Crystal, Symmetry, Method, Heat of formation [eV atom⁻¹]
trigonal CaHfF₆, P-31c, r2SCAN meta-GGA, -4.13
tetragonal Au₂CrO₄, I4₁/a, DFT (PBE), -0.90
monoclinic RbAuI₃, C2/m, r2SCAN meta-GGA, -0.79
Cd2ZrF8, I-42m, r²SCAN0, -3.30